DFT results

## a-InGaZnO₄, one H2 molecule
r2SCAN+rVV10 results
remark: not checked against measurements; a learned potential made the glass; for the intact gas, which may also react with the glass; in some cells the energy may include a settling of the glass
solution energy at the most stable site (relative to the free gas, negative if bound, median of 5 cells): 0.19 eV
E_sol + ΔZPE (lowest-energy site, free-gas reference, negative if bound, median of 5 cells): 0.32 eV

## a-SiO₂ (4.1 OH/nm²), band of the antisymmetric Si-O stretch of O bonded to two Si (one mode per cell) at the reacting site after the step O-H* + SiHCl3 → O-SiHCl2* + HCl, 1.5 nm² cell
rev-vdW-DF2 results
remark: such values missed their lab check in r2SCAN+rVV10; one small patch, and a learned potential made the glass; the product may have lower forms
vibrational frequency in the harmonic approximation: 1103 cm-1

## bare (0001) face of ruthenium, reaction Ru(dmbd)(CO)3 → Ru(dmbd)(CO)2* + CO* (Ru(dmbd)(CO)3 = tricarbonyl(2,3-dimethylbutadiene)ruthenium) at a full inhibitor layer of aniline (bound by aniline → C6H6N* + ½ H2; 1.9 per nm²), 1.57 nm² cell
r2SCAN+rVV10 results
remark: not checked against measurements
ΔE, separated reactants → adsorbed products: -4.26 eV

## otherwise H-terminated Si(001)-2×1, band of the rock of CH3 bonded to Si (mixed with the wag of SiH2 bonded to C and Ge; Si-C stretch of CH3 bonded to Si; the lower in wavenumber of 2 such; one mode per cell) at the reacting site after the step SiH3CH3(g) → SiH2CH3* + H* (at the two atoms of one dimer (bare Ge and bare Ge)), 2.4 nm² cell
DFT (PBEsol) results
remark: not checked against measurements; the product may have lower forms
integrated IR absorption intensity per cell, polarised along the surface normal: 8.9 km/mol